Calculated properties

| Compound | Space group | Case | Functional | Remark | Result |
|---|---|---|---|---|---|
| (110) LaCoPdP2 surface | #129 | 6.2 Å thin film | DFT (r2SCAN) | - | DOS within ~0.2 eV of EF 0.646 states/eV per atom |
| BaCaLa | #129 | - | r2SCAN+SOC | - | DOS within ~0.2 eV of EF 1.323 states/eV per atom |
| (001) CoSe2 surface | #227 | 7.2 Å thin film | hybrid DFT (HSE06) | - | DOS within ~0.2 eV of EF 0.413 states/eV per atom |
| (100) IrAl3 surface | #136 | 9.8 Å thin film | DFT-PBEsol | - | DOS within ~0.2 eV of EF 0.448 states/eV per atom |
| SrAuBi | F-43m | - | BEEF-vdW | - | DOS within ~0.2 eV of EF 0.115 states/eV per atom |
| (110) TaWMoSi6 surface | #107 | 9.1 Å thin film | hybrid DFT (HSE06) | doubtful | DOS within ~0.2 eV of EF 0.366 states/eV per atom |
| Ta2W | - | film, in (001) orientation,, thickness ≈ 10 Å | HSEsol | - | DOS within ~0.2 eV of EF 0.397 states/eV per atom |
| (100) YTi2Co2 surface | #139 | 4.1 Å thin film | HISS | - | DOS within ~0.2 eV of EF 0.424 states/eV per atom |
| LaY4Ag | P4/mmm | - | rev-vdW-DF2 | - | DOS within ~0.2 eV of EF 1.651 states/eV per atom |
| LaY4Al5 | #123 | - | hybrid DFT (HSE06) | - | DOS within ~0.2 eV of EF 0.290 states/eV per atom |
| Sc2IrAg | Fm-3m | - | TASK | - | DOS within ~0.2 eV of EF 0.502 states/eV per atom; average Fermi velocity 5.617 10⁵ m/s |
| MgGa2 | #194 | - | r2SCAN+SOC | - | DOS within ~0.2 eV of EF 0.228 states/eV per atom |
| (100) Y2RhSn surface | #11 | 17.4 Å thin film | DFT-PBEsol | - | DOS within ~0.2 eV of EF 0.694 states/eV per atom |
| (101) Mg4ZrAg5 surface | #123 | 12.4 Å thin film | hybrid DFT (HSE06) | doubtful | DOS within ~0.2 eV of EF 0.382 states/eV per atom |
| Ru2Rh | P-3m1 | (0001) surface, 12.8 Å film | DFT-PBEsol | - | DOS within ~0.2 eV of EF 1.244 states/eV per atom |
| (11-20) CaCuZnAl surface | #160 | 8.5 Å thin film | BLYP | - | DOS within ~0.2 eV of EF 0.509 states/eV per atom |
| (110) Mg5Ni surface | #123 | 6.6 Å thin film | optB88-vdW | doubtful | DOS within ~0.2 eV of EF 0.527 states/eV per atom |
| Ti5NbAl6 | Immm | (001) surface, 5.9 Å film | rev-vdW-DF2 | - | DOS within ~0.2 eV of EF 1.042 states/eV per atom |
| ScPt3Al2 | P63/mmc | (10-10) surface, 7.4 Å film | DFT-PBEsol | - | DOS within ~0.2 eV of EF 0.662 states/eV per atom |
| (100) ordered Zr0.25Ti0.75N surface | #139 | 4.3 Å thin film | hybrid DFT (HSE06) | doubtful | DOS within ~0.2 eV of EF 0.366 states/eV per atom |
| V4Co5 | #139 | - | DFT-PBEsol | - | DOS within ~0.2 eV of EF 1.134 states/eV per atom |
| CuO2 | #166 | two-dimensional crystal, N = 4 layers | LDA+U | - | DOS within ~0.2 eV of EF 1.021 states/eV per atom |
| (010) Zr5TiZn6 surface | #65 | 6.9 Å thin film | DFT (LDA) | doubtful | DOS within ~0.2 eV of EF 1.029 states/eV per atom |
| MoSi2 | Pnma | (001) surface, 16.7 Å film | BLYP | - | DOS within ~0.2 eV of EF 0.193 states/eV per atom |
| (110) CoPtNi2Al4 surface | #99 | 4.1 Å thin film | DFT (r2SCAN) | doubtful | DOS within ~0.2 eV of EF 0.451 states/eV per atom; spin polarisation of the electronic states near the Fermi level -4.86 % |
| (001) Rh2Sn surface | #62 | 8.0 Å thin film | DFT (r2SCAN) | - | DOS within ~0.2 eV of EF 0.975 states/eV per atom |
| ScTe2 | Immm | (001) surface, 13.5 Å film | BEEF-vdW | doubtful | DOS within ~0.2 eV of EF 0.537 states/eV per atom |
| HfZrNbS6 | #149 | two-dimensional crystal, N = 4 layers | HSEsol | - | DOS within ~0.2 eV of EF 0.391 states/eV per atom |
| YTi2Ir2 | - | film, in (100) orientation,, ~8 Å thick, indexed on the ordered crystal's axes, outermost Ir replaced by Pt | hybrid DFT (HSE06) | - | DOS within ~0.2 eV of EF 0.524 states/eV per atom; spin polarisation of the electronic states near the Fermi level 11.86 %; maximum spin magnetic moment on a single atom 0.965 μ_B |
| (10-11) SrZn2 surface | #191 | 14.2 Å thin film | DFT-PBEsol | - | DOS within ~0.2 eV of EF 0.860 states/eV per atom |
| CaYRh4Sn2 | P-6m2 | (11-20) surface, 6.7 Å film | hybrid DFT (HSE06) | - | DOS within ~0.2 eV of EF 0.407 states/eV per atom |
| (010) MoRhP surface | #62 | 3.9 Å thin film | DFT (r2SCAN) | - | DOS within ~0.2 eV of EF 1.201 states/eV per atom |